Within r2SCAN meta-GGA, Ba1 In3 Mg1 Rh1 (Pmma) is found to have an unscreened plasma frequency of 3.84 eV, a square root of the mean-square Fermi velocity of 5.01 ×10⁵ m/s, a ρ·λ of 18.1 ×10⁻¹⁶ Ω m², a plasma frequency along the direction where it is lowest of 3.21 eV, a maximum plasma energy ħω_p of 4.14 eV and a resistivity–mean free path product along the best axis of 16.3 ×10⁻¹⁶ Ω m². La5S7 (C2/m) was studied in r2SCAN+rVV10, where its unscreened plasma frequency equals 1.85 eV, its square root of the mean-square Fermi velocity equals 4.87 ×10⁵ m/s, its ρ·λ equals 71.3 ×10⁻¹⁶ Ω m², its plasma frequency along the direction where it is lowest equals 0.88 eV, its maximum plasma energy ħω_p equals 2.76 eV and its resistivity–mean free path product along the best axis equals 33.6 ×10⁻¹⁶ Ω m². Within r2SCAN meta-GGA, Ge1 Mn1 Rh4 Zn2 (P4/mmm) is found to have an unscreened plasma frequency of 3.94 eV, a square root of the mean-square Fermi velocity of 4.38 ×10⁵ m/s, a ρ·λ of 14.8 ×10⁻¹⁶ Ω m², a plasma frequency along the direction where it is lowest of 3.80 eV, a maximum plasma energy ħω_p of 4.01 eV and a resistivity–mean free path product along the best axis of 14.5 ×10⁻¹⁶ Ω m². La2Mg4CoPt (Amm2) was studied in r2SCAN meta-GGA, where its unscreened plasma frequency equals 2.64 eV, its square root of the mean-square Fermi velocity equals 3.51 ×10⁵ m/s, its ρ·λ equals 27.8 ×10⁻¹⁶ Ω m², its plasma frequency along the direction where it is lowest equals 1.82 eV, its maximum plasma energy ħω_p equals 3.37 eV and its resistivity–mean free path product along the best axis equals 18.6 ×10⁻¹⁶ Ω m². Ca1 Ni1 Pt1 (Imma) was studied in r2SCAN meta-GGA, where its unscreened plasma frequency equals 3.95 eV, its square root of the mean-square Fermi velocity equals 3.31 ×10⁵ m/s, its ρ·λ equals 11.4 ×10⁻¹⁶ Ω m², its plasma frequency along the direction where it is lowest equals 3.64 eV, its maximum plasma energy ħω_p equals 4.27 eV and its resistivity–mean free path product along the best axis equals 10.3 ×10⁻¹⁶ Ω m². Within r2SCAN meta-GGA, Ag1 Ba1 Cu1 Sn2 (I-4m2) is found to have an unscreened plasma frequency of 5.15 eV, a square root of the mean-square Fermi velocity of 8.45 ×10⁵ m/s, a ρ·λ of 16.1 ×10⁻¹⁶ Ω m², a plasma frequency along the direction where it is lowest of 4.77 eV, a maximum plasma energy ħω_p of 5.84 eV and a resistivity–mean free path product along the best axis of 14.0 ×10⁻¹⁶ Ω m². Ba4Ge2Bi5 (P2/m) was studied in r2SCAN+rVV10, where its unscreened plasma frequency equals 3.23 eV, its square root of the mean-square Fermi velocity equals 5.72 ×10⁵ m/s, its ρ·λ equals 28.8 ×10⁻¹⁶ Ω m², its plasma frequency along the direction where it is lowest equals 2.29 eV, its maximum plasma energy ħω_p equals 4.02 eV and its resistivity–mean free path product along the best axis equals 21.7 ×10⁻¹⁶ Ω m². Al7 Ca2 Zn1 (P4mm) was studied in r2SCAN meta-GGA, where its unscreened plasma frequency equals 4.11 eV, its square root of the mean-square Fermi velocity equals 7.55 ×10⁵ m/s, its ρ·λ equals 24.2 ×10⁻¹⁶ Ω m², its plasma frequency along the direction where it is lowest equals 2.14 eV, its maximum plasma energy ħω_p equals 4.80 eV and its resistivity–mean free path product along the best axis equals 18.2 ×10⁻¹⁶ Ω m².